Calculated properties

| formula | case | functional | remark | result |
|---|---|---|---|---|
| product complex of the gas-phase ligand exchange MnCp2 + AlCl3 → MnCpCl + AlCpCl2 | sextet | ωB97M-V//ωB97X-D3(BJ) (ωB97X-V for some structures) | not checked against measurements; a ground state's spin is unsure | enthalpy minus the summed enthalpies of the isolated reactants, all at 298 K -127.4 kJ/mol |
| polar orthorhombic (space group No. 29) HfO2 with Mg on 3.12% of cation sites, compensating V_O on 1.56% and uncompensated V_O on 3.12% of O sites | fully relaxed (zero stress), one Hf31MgO61 SQS realization, single ferroelectric domain, Voigt axes 1 ∥ long lattice vector and 3 ∥ P counted from fluorite | DFT-HSE06 | not checked against measurements | e33 -1.37 C m⁻²; e31 -1.66 C m⁻²; e32 -1.29 C m⁻²; e15 -0.30 C m⁻²; e24 0.50 C m⁻² |
| aqueous [Hf(HPO4)(OH)(H2O)4]⁺ | pentagonal bipyramidal, singlet, ligand bound by 2 phosphoryl O, protonated at phosphoryl O; ligand, in any protonation state: phosphate | B3LYP-D4/C-PCM with no outer waters | - | Hf–phosphoryl O bond length 2.154 Å; Hf–O distance to the hydroxido ligand 1.926 Å; shortest hafnium–water bond length 2.243 Å; longest Hf–OH2 bond length 2.288 Å |
| a-InGaO (In:Ga = 1:1) | Ga atom (neighbours O at 1.83, 1.84, 1.85 and 1.88 Å; nearest metal Ga at 2.81 Å), pristine, quenched model 8 | HSE06 ΔSCF on r2SCAN geometries | not checked against measurements; a learned potential made the glass | gallium 2p core-level binding energy minus its mean value in the film without defects 0.01 eV |